Crystal; Case; Theory; Remark; Result
interstitial H in a stack of orthorhombic Hf0.5Zr0.5O2 between TiN(111) electrodes with 5.6 more O per nm²; 2.5 Å from the terminating plane of the electrode at interface 1, density per area 6.3×10¹³ cm⁻²; LAK; "one site in one model; not checked against measurements"; E_f at the electrode's EF (H2 molecule reference) 0.28 eV
interstitial H in a stack of orthorhombic Hf0.5Zr0.5O2 between W(001) electrodes with 6.0 more O per nm²; 0.9 Å from the terminating plane of the electrode at interface 2, density per area 7.5×10¹³ cm⁻²; r2SCAN; "one site in one model; not checked against measurements"; E_f at the electrode's EF (H2 molecule reference) -0.18 eV
an N vacancy in a stack of amorphous HfO2 between TaN(001) electrodes; in the electrode's outer plane at interface 1, at a site bonded to 1 Hf + 5 Ta, 8.0×10¹³ per cm²; PBEsol; "one site in one model; not checked against measurements"; E_f at the electrode's EF (N2 molecule reference) 2.64 eV
Al on Mo's site in a stack of monoclinic HfO2(010) between Mo(110) electrodes with 5.6 more O per nm²; electrode termination layer at interface 1, bonded to 9 Mo and 2 O atoms, sheet density 9.4×10¹³/cm²; HSE06; "one site in one model; a hybrid's energy for a metal is a doubtful reference; not checked against measurements"; formation energy at the electrode's Fermi level (against fcc Al and bcc Mo) -1.28 eV
Al on N's site in a stack of monoclinic HfO2(010) between TiN(001) electrodes; 2.4 Å from the electrode's outer plane at interface 1, at a site bonded to 5 Ti, 9.4×10¹³ per cm²; HSE06; "one site in one model; the defect moves or rebonds away from this site; a hybrid's energy for a metal is a doubtful reference; not checked against measurements"; formation energy at the electrode's Fermi level (against fcc Al and N2 molecules) 3.08 eV
Si on Ru's site in a stack of amorphous HfO2 between Ru(0001) electrodes; electrode termination layer at interface 1, bonded to 1 Hf and 9 Ru atoms, sheet density 10.5×10¹³/cm²; r2SCAN; "one site in one model; not checked against measurements"; defect formation energy at the Fermi level of the electrode, relative to Si and hcp Ru -1.43 eV
an O vacancy in a stack of amorphous Al2O3 between TaN(001) electrodes with 4.8 more O per nm²; 2.0 Å from the electrode's outer plane at interface 2, at a site bonded to 1 Al + 1 Ta, 8.0×10¹³ per cm²; PBEsol; "one site in one model; only metastable here; includes a wider rearrangement of the stack; not checked against measurements"; "E_f at the electrode's EF (O2 molecule reference) 5.66 eV; scavenging energy for moving this site's O to an interstitial site inside the electrode (negative = favourable) 5.41 eV; energy change on moving this site's O atom to the closer interface (negative if energetically favorable) 2.56 eV"
C substituting for N in a TiN(001)/monoclinic ZrO2(010)/TiN(001) stack carrying 5.5 extra O atoms per nm²; outermost electrode layer at interface 1, site coordinated by 5 Ti, 9.2×10¹³ cm⁻²; PBEsol; "one site in one model; not checked against measurements"; defect formation energy (DFE) at the electrode's EF, w.r.t. C(graphite) and molecular N2 2.49 eV
La_Hf in the W(110)/a-HfO2/W(110) stack with 6.2 excess O per nm²; distance 2.7 Å to the electrode's outermost atomic plane, interface 1, bonds to 7 O, 8.8×10¹³ cm⁻²; PBEsol; "one site in one model; includes a wider rearrangement of the stack; not checked against measurements"; formation energy at the electrode Fermi level, referenced to dhcp La and hcp Hf -0.54 eV
N vacancy in TiN(001)/a-Ta2O5/TiN(001) with Δn_O = +5.2 nm⁻²; located in the electrode at a distance of 4.3 Å from interface #1, CN = 6 (Ti), areal concentration 8.6×10¹³ cm⁻²; r2SCAN; "one site in one model; not checked against measurements"; E_f at the electrode's EF (N2 molecule reference) 3.12 eV
O vacancy in amorphous Al2O3 stack with Mo(110) electrodes; 3.7 angstrom from the electrode's outer atomic plane at interface no. 1, inside non-crystalline Al2O3, bonding partners 3 Al, 8.9×10¹³ per square centimetre; HSE06; "one site in one model; includes a wider rearrangement of the stack; not checked against measurements"; "E_f at the electrode's EF (O2 molecule reference) 6.52 eV; scavenging energy for moving this site's O to an interstitial site inside the electrode (negative = favourable) 6.11 eV; energy change on moving this site's O atom to the closer interface (negative if energetically favorable) 2.37 eV"
interstitial N in a heterostructure of amorphous HfO2 between Ti3AlC(001) electrodes; in the outermost atomic layer of the electrode at interface 1, areal density 7.2×10¹³ cm⁻²; PBEsol; "one site in one model; not checked against measurements"; E_f at the electrode's EF (N2 molecule reference) -2.96 eV